First-principles data

At the HSE06 level, the (11-20) surface plane of ScYCTe (space group P63mc) (slab thickness = 9.2 Å) (remark: doubtful: this k-mesh is coarse for a metal) shows an ionization energy of 4.73 eV.
According to MACE-MPA-0 (machine-learned potential), the (001) surface plane of strontium selenate (space group Cmcm) (slab thickness = 11.3 Å) has a surface energy of 0.42 J/m2.
According to PBEsol, a substitutional nickel impurity at the iridium site in IrZrP (space group P31m) (1 out of 9) has a substitution energy of -0.05 eV.
At the r2SCAN+SOC level, the (110) surface plane of Mn2WSi (space group Fm-3m) (slab thickness = 4.1 Å) shows a net magnetic moment of 1.00 μB/atom.
At the HSE06 level, neutral interstitial lanthanum in MoLa2O6 (space group P21/c) (36-atom supercell, referenced to the pure elements) shows a formation energy of -3.97 eV.
According to rev-vdW-DF2, AgCuC8N6 (space group Cm) has a volume of 14.6 Å³/atom.
According to r2SCAN, a neutral vacancy on the gallium sublattice (site 2 of 4) in Ga9AgY2 (space group P4/mmm) (24-atom supercell, referenced to the pure elements) (remark: doubtful) has a formation energy of 0.93 eV.
When undoped Na2In2SiS6 (monoclinic, Cc) is measured, the band gap is 3.27 eV. According to r2SCAN, a neutral In-on-Na antisite (5-fold site) in Na2In2SiS6 (space group Cc) (44-atom cell) has a calculated widest gap near the Fermi level of 1.767 eV and a calculated gap between filled and empty levels of 1.767 eV.
According to HSE06+D3(BJ), a neutral S-on-Hf antisite (next to 4 S and 2 Se) in Hf2VS3Se3 (space group P1) (36-atom cell, from the pure elements) (remark: doubtful: it includes the strain energy of another functional's geometry) has a formation energy of 6.23 eV.
According to rVV10, an atomically thin sheet of RuAg2Br6 (space group R-3) (layer count 1) has a formation energy of -0.48 eV/atom.
At the DD-r2SCANH level, a substitutional beryllium impurity at the magnesium site in Zn2CdMgSe4 (space group Pmm2) (1 out of 4) shows a calculated widest gap near the Fermi level of 2.828 eV and a calculated gap between filled and empty levels of 2.828 eV.
At the OFR2 level, the (110) surface plane of Pd2GeSi (space group P4mm) (slab thickness = 19.3 Å) shows a density of states within about 0.2 eV of the Fermi level of 0.243 states/eV per atom.
At the PBEsol level, the (11-20) surface plane of AlIrBaO6 (space group P312) (slab thickness = 7.6 Å) shows a surface energy of 0.76 J/m2.
According to PET-OMat-S (machine-learned potential), AlNiPdHf (space group P-6m2) has a lowest optical phonon at the zone centre (negative if imaginary) of 91.92 cm⁻¹.
At the evGW0@PBEsol level, PbSn3O8 (space group Pm) shows a calculated band gap of 1.34 eV.
According to HSE06, the (001) surface plane of SnPb2S3 (space group Pmmn) (slab thickness = 11.8 Å) has an ionization energy of 4.46 eV.